{"formula": "Y3Ni6Ga2", "sg": "Im-3m", "xc": "DFT-r2SCAN", "magnetization M [Bohr magnetons per atom]": 0.00}